DFT results

| crystal | system | functional | remark | reactant complex energy with respect to the isolated molecule and the empty glass [eV] |
|---|---|---|---|---|
| borophosphosilicate glass with a 3:2:14 molar ratio of boron to phosphorus to silicon (model composition Si28B6P4O75) | reaction P=O + NH3 → P(NH2)-OH of one molecule with one P=O bond, at one 1.45 Å bond picked for a low transition state, with the attacked P bonded to O at 1.45, O at 1.56, O at 1.57 and O at 1.58 Å, and the double bond's O to P at 1.45 Å, the 1st of 2 such | r2SCAN+rVV10 | not checked against measurements; the glass is a bond-switching model | -0.57 |
| SiO2 glass | reaction Si-O + NH3 → Si-NH2 + H-O of one molecule with one Si-O bond, at one 1.61 Å bond picked as typical, with the attacked Si bonded to 4 O, and the leaving O to 2 Si at an angle of 158° to the bond | PBE0-D3(BJ) on r2SCAN+rVV10 geometries | not checked against measurements; a learned potential made the glass; other bonds change too | -0.62 |
| organosilicate glass (SiCOH) in porous form (methyl:Si = 2:3, cell formula Si27C18O45H54) | reaction Si-O + HBr → Si-Br + H-O of one molecule with one Si-O bond, at one 1.62 Å bond picked as typical, with the attacked Si bonded to 4 O, and the leaving O to 2 Si at an angle of 141° to the bond | PBE0-D3(BJ) on r2SCAN+rVV10 geometries | not checked against measurements; the glass is a bond-switching model | -0.37 |
| P-doped amorphous SiO2 (PSG) with eight Si atoms for every P atom (simulation cell Si32P4O74) | reaction P-O + HCl → P-Cl + H-O of one molecule with one P-O bond, at one 1.6 Å bond picked for a low transition state, with the attacked P bonded to 4 O, and the leaving O to 2 P at an angle of 133° to the bond | r2SCAN+rVV10 | not checked against measurements; the glass is a bond-switching model | -0.34 |
| hydrogenated amorphous silicon carbonitride (SiCN:H) with 39% H (modelled as Si36N22C28H54) | reaction Si-C + H2S → Si-SH + H-C of one molecule with one Si-C bond, at one 1.9 Å bond picked as typical, with the attacked Si bonded to 1 N and 3 C, and the leaving C to 1 H and 3 Si at angles of 104°, 110° and 121° to the bond | rev-vdW-DF2 on r2SCAN+rVV10 geometries | not checked against measurements; the glass is a bond-switching model | 0.88 |
| amorphous Si2N2O | reaction Si-N + HBr → Si-Br + H-N of one molecule with one Si-N bond, at one 1.87 Å bond picked for a low product, with the attacked Si bonded to 1 O and 3 N, and the leaving N to 3 Si at angles of 89° and 153° to the bond | r2SCAN+rVV10 | not checked against measurements; a learned potential made the glass | 0.42 |
| hydrogenated amorphous silicon carbonitride (SiCN:H) with 21% H (modelled as Si46N32C26H28) | reaction Si-N + NH3 → Si-NH2 + H-N of one molecule with one Si-N bond, at one 1.86 Å bond picked as typical, with the attacked Si bonded to 2 N and 2 C, and the leaving N to 3 Si at angles of 117° and 128° to the bond | rev-vdW-DF2 on r2SCAN+rVV10 geometries | not checked against measurements; the glass is a bond-switching model; other bonds change too; this glass's gap and easiest reactions may be those of defects; counted from a lower form of the glass | -0.46 |
| a-SiO_x with x = 1.75 (simulation cell: Si40O70) | reaction Si-O + H2O → Si-OH + H-O of one molecule with one Si-O bond, at one 1.62 Å bond picked as typical, with the attacked Si bonded to 4 O, and the leaving O to 2 Si at an angle of 127° to the bond | r2SCAN on r2SCAN+rVV10 geometries | not checked against measurements; the glass is a bond-switching model | -0.26 |
| amorphous Si:H at 10 at.% H concentration (cell composition H12Si108) | reaction Si-Si + H2 → Si-H + H-Si of one molecule with one Si-Si bond, at one 2.44 Å bond picked as typical, with the attacked Si bonded to 4 Si, and the leaving Si to 4 Si at angles of 99°, 107° and 132° to the bond | r2SCAN on r2SCAN+rVV10 geometries | not checked against measurements; a learned potential made the glass; some cells of the glass have a lower form | 0.31 |
| amorphous AlN | reaction Al-N + NH3 → Al-NH2 + H-N of one molecule with one Al-N bond, at one 2.06 Å bond picked for a low transition state, with the attacked Al bonded to 5 N, and the leaving N to 4 Al at angles of 99°, 116° and 137° to the bond | r2SCAN on r2SCAN+rVV10 geometries | not checked against measurements; a learned potential made the glass; other bonds change too; the search is unsure in glasses with a metal | 0.88 |
| amorphous hydrogenated silicon carbide (a-SiC:H) containing 42 at.% hydrogen (Si40C44H60 model) | reaction Si-H + H2O → Si-OH + H2 of one molecule with one Si-H bond, at one 1.49 Å bond picked for a low transition state, with the attacked Si bonded to H at 1.49, C at 1.86, C at 1.90 and C at 1.92 Å, and the leaving H to 1 Si | r2SCAN on r2SCAN+rVV10 geometries | not checked against measurements; the glass is a bond-switching model | -0.24 |
| amorphous SiBCN containing 8 atomic percent hydrogen (modeled as Si28B24N54C8H10) | reaction Si-C + HF → Si-F + H-C of one molecule with one Si-C bond, at one 1.82 Å bond picked for a low transition state, with the attacked Si bonded to 3 N and 1 C, and the leaving C to 1 B and 2 Si at angles of 106° and 133° to the bond | PBE0-D3(BJ) on r2SCAN+rVV10 geometries | not checked against measurements; the glass is a bond-switching model; other bonds change too; this glass's gap and easiest reactions may be those of defects; counted from a lower form of the glass | -0.69 |
| organosilica glass (SiCOH) with equimolar CH3 and Si (model composition Si22C22O33H66) | reaction Si-O + H2O → Si-OH + H-O of one molecule with one Si-O bond, at one 1.62 Å bond picked for a low transition state, with the attacked Si bonded to 3 O and 1 C, and the leaving O to 2 Si at an angle of 152° to the bond | PBE0-D3(BJ) on r2SCAN+rVV10 geometries | not checked against measurements; the glass is a bond-switching model | -0.14 |
| low-k organosilicate glass (SiCOH) with a 1:3 CH3:Si ratio (Si30C10O55H30 supercell) | reaction Si-O + NH3 → Si-NH2 + H-O of one molecule with one Si-O bond, at one 1.61 Å bond picked as typical, with the attacked Si bonded to 4 O, and the leaving O to 2 Si at an angle of 132° to the bond | rev-vdW-DF2 on r2SCAN+rVV10 geometries | not checked against measurements; the glass is a bond-switching model | -0.30 |
| TiO2 glass | reaction Ti-O + H2 → Ti-H + H-O of one molecule with one Ti-O bond, at one 1.82 Å bond picked for a low product, with the attacked Ti bonded to 5 O, and the leaving O to 2 Ti at an angle of 146° to the bond | rev-vdW-DF2 on r2SCAN+rVV10 geometries | not checked against measurements; a learned potential made the glass; other bonds change too; the search is unsure in glasses with a metal | 0.77 |
| a-SiN:H ([H] = 20 at.%, cell composition Si44N62H26) | reaction Si-N + H2O → Si-OH + H-N of one molecule with one Si-N bond, at one 1.76 Å bond picked as typical, with the attacked Si bonded to 4 N, and the leaving N to 3 Si at angles of 120° and 122° to the bond | PBE0-D3(BJ) on r2SCAN+rVV10 geometries | not checked against measurements; the glass is a bond-switching model | -0.36 |
| FSG (SiOF) with 7 at.% F (modeled as Si36F8O68) | reaction Si-F + HCl → Si-Cl + HF of one molecule with one Si-F bond, at one 1.58 Å bond picked for a low product, with the attacked Si bonded to 1 F and 3 O, and the leaving F to 1 Si | rev-vdW-DF2 on r2SCAN+rVV10 geometries | not checked against measurements; the glass is a bond-switching model | -0.38 |
| organosilicate glass (SiCOH) with 25% of its bridges as Si-CH2-Si (Si32C16O48H32 model) | reaction Si-O + HF → Si-F + H-O of one molecule with one Si-O bond, at one 1.63 Å bond picked as typical, with the attacked Si bonded to 4 O, and the leaving O to 2 Si at an angle of 128° to the bond | rev-vdW-DF2 on r2SCAN+rVV10 geometries | not checked against measurements; the glass is a bond-switching model | -0.35 |
| GeO2 glass | reaction Ge-O + H2 → Ge-H + H-O of one molecule with one Ge-O bond, at one 1.76 Å bond picked as typical, with the attacked Ge bonded to 4 O, and the leaving O to 2 Ge at an angle of 126° to the bond | rev-vdW-DF2 on r2SCAN+rVV10 geometries | not checked against measurements; a learned potential made the glass | -0.06 |
| amorphous La2Si2O7 | reaction La-O + H2O → La-OH + H-O of one molecule with one La-O bond, at one 2.43 Å bond picked as typical, with the attacked La bonded to 8 O, and the leaving O to 1 Si and 2 La at angles of 108° and 157° to the bond | r2SCAN+rVV10 | not checked against measurements; a learned potential made the glass; other bonds change too; the search is unsure in glasses with a metal | -0.04 |
| silicon-rich hydrogenated amorphous silicon nitride (SiN:H) with 13% H (modelled as Si52N56H16) | reaction Si-N + NH3 → Si-NH2 + H-N of one molecule with one Si-N bond, at one 1.83 Å bond picked for a low product, with the attacked Si bonded to 3 N and 1 Si, and the leaving N to 3 Si at angles of 114° and 125° to the bond | PBE0-D3(BJ) on r2SCAN+rVV10 geometries | not checked against measurements; the glass is a bond-switching model | -0.72 |
| amorphous SiOCN containing 11 atomic percent hydrogen (modeled as Si40O40N18C10H14) | reaction Si-N + HCl → Si-Cl + H-N of one molecule with one Si-N bond, at one 1.81 Å bond picked as typical, with the attacked Si bonded to 2 O and 2 N, and the leaving N to 3 Si at angles of 106° and 127° to the bond | rev-vdW-DF2 on r2SCAN+rVV10 geometries | not checked against measurements; the glass is a bond-switching model | -0.01 |
| HfO2 glass | reaction Hf-O + NH3 → Hf-NH2 + H-O of one molecule with one Hf-O bond, at one 1.92 Å bond picked for a low transition state and for a low product, with the attacked Hf bonded to 7 O, and the leaving O to 2 Hf at an angle of 113° to the bond | PBE0-D3(BJ) on r2SCAN+rVV10 geometries | not checked against measurements; a learned potential made the glass; other bonds change too; the search is unsure in glasses with a metal | -0.72 |